Simulation summary

OH/NH-terminated β-Si$_{3}$N$_{4}$(0001) (6.0 OH/nm², 6.0 NH/nm²), etch step (*N)2(*NH)Si(OH) + H2O(g) → (*N)(*NH)Si(OH)2 + *NH (H2O breaking the Si-N back bond (to *N)), 1.50 nm² cell by rev-vdW-DF2//r2SCAN+rVV10 (remark: r2SCAN+rVV10 missed its lab check on barriers; the surface is metastable, as it has a lower form) => ΔE‡ relative to the adsorbed reactants 1.90 eV, ΔE‡ measured from the separated reactants 1.32 eV, reverse activation energy 0.67 eV
filled β-Mn-type Mo$_{3}$Re$_{2}$C, r2SCAN structure by r2SCAN + spin-orbit coupling + Boltzmann transport with a constant mean free path (remark: not checked against measurements) => three-axis-averaged transverse orbital Δρ/ρ(0) at Bℓ = 100 T nm (ℓ the mean free path) 5.3 %, three-axis-averaged transverse orbital Δρ/ρ(0) at Bℓ = 1000 T nm (ℓ the mean free path) 91 %, longitudinal orbital MR ratio [ρ(B) − ρ(0)]/ρ(0) at Bℓ = 100 T nm, three-axis mean 3.0 %, longitudinal orbital MR ratio [ρ(B) − ρ(0)]/ρ(0) at Bℓ = 1000 T nm, three-axis mean 33 %
an isolated pair of neutral Ne and K atoms, lowest electronic state found, relative to the separate atoms by scalar-relativistic r2SCAN (remark: not checked against measurements) => interaction potential at an internuclear distance of 2.6 Å 0.111 eV, interaction potential at an internuclear distance of 2.8 Å 0.066 eV, interaction potential at an internuclear distance of 3 Å 0.044 eV
reaction Ni(CH2CHCH2)(Cp)* → Ni(CH2CHCH2)* + (Cp)* on Al/Ni-terminated NiAl(110) precovered with 12.8 Al per nm², 0.94 nm² cell by harmonic transition-state theory on r2SCAN+rVV10//rev-vdW-DF2 (remark: the same calculation in rev-vdW-DF2 missed its lab check on clean surfaces' barriers; the surface itself rearranges; DFT didn't follow the whole path) => log10 k$_{b}$ (s⁻¹ per site, unit coverages) at 300 °C -12.3